Crystal & Space group & System & Theory & Remark & Result \\
\hline
w-Ga$_{0.75}$Sc$_{0.25}$N with mutually compensating cation and nitrogen vacancies (4.17% and 4.17% of the respective sublattices) & - & stress-free, one quasi-random Ga34Sc12N46 cell & DFT (LDA) & the same calculation in r2SCAN+rVV10 missed its lab check & optical permittivity perpendicular to c 6.26; optical permittivity along c 6.31 \\
vapor-phase abstraction reaction of GeH$_{4}$ with chlorine atoms producing GeH$_{3}$ and HCl & - & - & ωB97X-D3(BJ) & - & Cl-H distance (new bond in the second product) 1.28 Å; Cl-H Mayer bond order (new bond in the second product) 0.99; Hirshfeld charge on the Cl in the second product -0.13 e \\
unsupported 2-cation-layer slab model of the rutile (P42/mnm) TiO$_{2}$ (100) surface & - & bare & one-shot HSE06 on r2SCAN+rVV10 orbitals and geometries & not checked against measurements; the film left that phase as it relaxed, and what it became depends on the search & excess energy per surface area (mean of both faces, relative to the crystal) 0.682 J/m² \\
CH$_{2}$CHCH* + O* -> CHCHCH* + OH* on Co (0001) & - & - & rev-vdW-DF2 & not checked against measurements & reaction energy (each species adsorbed separately) 0.21 eV \\
RhSi & P213 & 0.2 at.% excess Si & RPBE + dilute-defect thermodynamics & the same calculation in r2SCAN missed its lab check on diffusion in compounds; a lower path may exist & effective activation energy at 300 °C of diffusion by the Si antisite-vacancy pair, formation plus migration 3.86 eV; effective activation energy at 300 °C of diffusion by the divacancy, formation plus migration 3.06 eV \\
single Ta atom adsorbed on Pt(111) & - & - & RPBE & the same calculation in r2SCAN+rVV10 missed its lab check on barriers & hopping diffusion barrier in the easiest direction 0.226 eV \\
gas-phase dissociative ionization e⁻ + RhCp(CNMe) → RhCp⁺ + CNMe + 2 e⁻ & - & CNMe: methyl isocyanide & r2SCAN-D4//ωB97X-D3(BJ) & not checked against measurements; a ground state's spin is unsure & thermochemical threshold energy at 0 K 8.75 eV \\
H$_{2}$O* on Mo(110) with C5H5 preadsorbed at 2.3 nm⁻² & - & 1.75 nm² cell & rev-vdW-DF2 & - & net Bader charge on the adsorbate -0.09 e; work function change on adsorption 0.08 eV; highest harmonic wavenumber of the adsorbate 3427 cm-1 \\
bare (111)-oriented rhodium surface & - & C atom (bonded to O and Co, and to Rh of the surface; one of 2 alike) of intact adsorbed CoCp(CO)2, coverage 1.01 per nm² & RPBE ΔSCF on r2SCAN+rVV10 geometries & not checked against measurements; at best metastable, as a reacted form is lower & core-level C 1s binding-energy shift (relative to C bonded to O and Co in gaseous CoCp(CO)2, after adding the adsorbate-free surface's work function) -2.05 eV \\
rock-salt ZrN & Fm-3m & F on N's site & DFT-PBEsol & not checked against measurements & change in formation energy at a hydrostatic volume change of -1.5% 90 meV; change in formation energy at a hydrostatic volume change of +1.5% -95 meV; change in formation energy at -2% biaxial strain in the (001) plane 170 meV; change in formation energy at +2% biaxial strain in the (001) plane -219 meV; change in formation energy at -1% strain under uniaxial stress along [100] 39 meV; change in formation energy at +1% strain under uniaxial stress along [100] -45 meV \\
H$_{2}$* on Ni/Si-terminated NiSi(111) with Si* preadsorbed at 2.6 nm⁻² & - & 1.16 nm² cell & optB88-vdW//rev-vdW-DF2 & the same calculation in rev-vdW-DF2 missed its lab check on clean surfaces & adsorption energy (negative if bound) -0.08 eV; change in adsorption energy from the clean surface (positive if weaker) 0.01 eV \\
5-layer stack of WSe2 in AbA BcB AbA BcB CaC stacking & - & sites lettered from the bottom, anions in capitals & r2SCAN+rVV10 & not checked against measurements & interlayer binding energy (per interface) 21.88 meV/Å² \\
gas-phase reaction BH2(CF3) → BH + CHF3 & - & - & CCSD(T)//PBE0-D3(BJ) & not checked against measurements & activation enthalpy at 298 K (one step) 392.1 kJ/mol \\
hexafluoroacetylacetone (enol) adsorbed on amorphous SiO2 with 4.1 F per nm² & - & coverage 0.69 per nm², intact & r2SCAN+rVV10 & one small patch, and a learned potential made the glass; the surface is metastable, as it has a lower form & net Bader charge on the adsorbate -0.02 e; vacuum level shift on adsorption -0.19 eV \\
4H-SiC & - & Hf$_\text{C}$, 4H polytype, hexagonal (h) C site, neutral, Hf relaxed off the site, like an interstitial beside a vacancy & DFT-r2SCAN & - & on-site force constant of Hf (softest direction) 15.0 eV/Å²; on-site force constant of Hf (intermediate direction) 37.8 eV/Å²; on-site force constant of Hf (stiffest direction) 37.8 eV/Å² \\
amorphous Ta$_{2}$O$_{5}$ with an OH density of 4.7 per nm², holding the product of O-H* + MoO$_{2}$Cl$_{2}$ → O-MoO$_{2}$Cl* + HCl & - & reaction MoO2Cl* + H2 → MoHO2* + HCl, 1.27 nm² cell, gas at 10 Pa & transition-state theory on HSE06-D3(BJ)//r2SCAN+rVV10 & not checked against measurements; one patch of a glass that a learned potential made; the precursor's own reaction is doubtful; the reference surface relaxed to a lower form; the slab has a lower form & Arrhenius activation energy of the reaction from the adsorbed state (250 °C) 1.37 eV; log10 of the rate constant of the reaction from the adsorbed state in s⁻¹ (250 °C) -3.1; log10 of the reverse rate constant in s⁻¹ (250 °C) 8.7; Arrhenius activation energy of desorption of the gaseous product (250 °C) 0.35 eV; log10 of the rate constant of desorption of the gaseous product in s⁻¹ (250 °C) 11.7; log10 of the reaction probability per collision (250 °C) -15.9 \\
clean (001) surface of C54-type TiSi$_{2}$ & - & Mo(C6H6)2 adsorbed, 1.57 nm² cell & r2SCAN+rVV10 & a lower, reacted state exists; the slab has a lower form & shortest distance from the molecule's C to the surface's Ti 2.67 Å; net Bader charge of the adsorbed molecule 0.00 e \\
substitutional Ga at the Zr site 1.1 Å below the Si-terminated ZrSi$_{2}$(021) surface & - & axes c < a < b, Ga relaxes off the site & r2SCAN+rVV10 on rescaled rev-vdW-DF2 geometries & the same calculation in rev-vdW-DF2 missed its lab check on pure metals & substitution energy (Ga taken from gaseous GaH3 minus 3/2 H2, Zr returned to solid Zr) 1.56 eV \\
Si(001)-(2×1):H surface (termination intact outside the sites involved) & - & band of the antisymmetric stretch of H bonded to two Si (one mode per cell) at the reacting site after the step Cl* + H* → HCl(g) (with both atoms from the first of two neighbouring top atoms that aren't dimerised (SiH-Cl and SiH-H); each site atom also has an outer H), 2.4 nm² cell & rev-vdW-DF2 & not checked against measurements; the product may have lower forms & infrared intensity (per cell, field normal to the surface) 5.1 km/mol \\
niobium arsenide (NbAs) & I4$_{1}$md & freestanding (001) thin film (t = 1.77 nm), 12 atomic layers, unlike faces with the top one Nb-terminated, with 8.3 N atoms/nm² adsorbed in an ordered layer on the top face & PBEsol on rescaled r2SCAN geometries & this method missed its lab check on elements' work functions & work function (mean of the top and bottom faces) 5.86 eV \\
reactant complex of the gas-phase oxidative addition Ir(C2H4)Cp + H2O → IrH(C2H4)Cp(OH) & - & singlet & ωB97M-V//ωB97X-D3(BJ) & not checked against measurements & enthalpy at 298 K relative to the separated reactants -66.4 kJ/mol \\
As dangling bond (backed by one Al, one Ga and one In) near the interface of Al$_{2}$O$_{3}$ on As-terminated In$_{0.5}$Ga$_{0.5}$As(001) & - & 1.0 Å into the In0.5Ga0.5As from interface 2, the lower As-terminated (001) face of In0.5Ga0.5As against Al2O3, total charge 0, reaction: As-H + HF → As-F + H2 & RPBE & one path at one site in one model; an end point may not be fully relaxed; more than one step, with one saddle converged; the path dips below its start; not checked against measurements & forward barrier 0.88 eV \\
alpha-Al$_{2}$O$_{3}$ & R$\bar{3}$c & (Ge$_\text{Al}$–V$_\text{O}$) defect complex, charge 0, spin 1/2, about C1 symmetry, nucleus: Ge with 3 O at 1.95 to 2.20 Å, part of the defect and with the most spin & r2SCAN on HSE06 geometries & the isotropic part lacks core polarization & isotropic ⁷³Ge hyperfine coupling a -809 MHz; axial ⁷³Ge hyperfine coupling b (A∥ = a + 2b) -5.35 MHz \\
Langmuir–Hinshelwood reaction of Ta(CH$_{3}$)$_{2}$(NH$_{2}$)Cl$_{2}$* with H* yielding Ta(CH$_{3}$)(NH$_{2}$)Cl$_{2}$* and CH$_{4}$* on N-terminated epsilon-TaN(10$\bar{1}$1) & - & - & harmonic transition-state theory on r2SCAN+rVV10//rev-vdW-DF2 & the same calculation in rev-vdW-DF2 missed its lab check on barriers & log10 of the forward rate constant in s⁻¹ (200 °C, per site at unit coverages) -2.5; log10 of the forward rate constant in s⁻¹ (300 °C, per site at unit coverages) 0.3; log10 of the forward rate constant in s⁻¹ (400 °C, per site at unit coverages) 2.2; log10 of the backward rate constant in s⁻¹ (300 °C, per site at unit coverages) -2.3 \\